DFT results

Task: estimate the DFT (LDA) result for Mg2IrZn2 (space group C2/c, monoclinic).
Answer: density of states within about 0.4 eV of the Fermi energy 0.336 states/eV per atom

Task: estimate the DFT-PBEsol result for a (001)-oriented ZrNiSi2 surface (space group Cmcm, orthorhombic) (thickness t = 13.4 Å).
Answer: density of states within about 0.2 eV of the Fermi energy 0.329 states/eV per atom

Q: What does DFT (LDA) give for Pb_Pd in PdNiGe (space group P4/nmm, tetragonal) (1 in every 8 substituted)?
A: The density of states within about 0.4 eV of the Fermi energy is 0.405 states/eV per atom.

Task: estimate the optB88-vdW result for Ca3Zn3Cd (space group Imm2, orthorhombic).
Answer: ΔHf -0.31 eV atom⁻¹

Q: What does DFT-r2SCAN give for Ba4CuAgO8 (space group Cmmm)?
A: The ρ is 6.508 g/cm^3, the mean nearest-neighbour distance is 2.181 Å, the lattice parameter a is 5.766 Å, the unit-cell edge length b is 13.01 Å, the lattice constant c is 5.773 Å and the average distance from Cu to its 6 nearest neighbors is 1.962 Å.

Q: What does DFT-r2SCAN give for a (110)-oriented cerium disilicide surface (space group I4_1/amd, tetragonal) (thickness t = 5.7 Å)?
A: The WF is 3.61 eV.

Task: estimate the DFT-r2SCAN result for Hf2Rh2In (space group P4/mbm, tetragonal).
Answer: ΔHf -0.78 eV atom⁻¹

Q: What does DFT-r2SCAN give for a (11-20)-oriented GaAl3P3As surface (space group P3m1, trigonal) (thickness t = 3.9 Å)?
A: The specific surface energy is 0.72 J/m^2.

Q: What does BEEF-vdW give for a (100)-oriented ZrPd2Al5 surface (space group I4/mmm, tetragonal) (thickness t = 6.1 Å) (remark: doubtful: it includes the strain energy of another functional's geometry)?
A: The specific surface energy is 1.68 J/m^2.

Q: What does MACE-MPA-0 (machine-learned potential) give for a (010)-oriented Y5HfP6 surface (space group C2/m, monoclinic) (thickness t = 17.6 Å)?
A: The specific surface energy is 1.42 J/m^2.

Q: What does SevenNet-l3i5 (machine-learned potential) give for a neutral H interstitial in HfTi2C2N (space group I4mm) (30-atom cell, from the pure elements)?
A: The energy of formation is 0.99 eV.

Q: What does PET-OMat-S (machine-learned potential) give for MnZn2N3 (space group Cmc2_1, orthorhombic) (remark: not the ground state)?
A: The V/N is 11.5 Å³/atom.